At the CCSD(T)//PBE0-D3(BJ) level, the gas-phase reaction SnH3Et → SnH3 + Et shows a bond dissociation enthalpy at 298 K of 271.9 kJ/mol.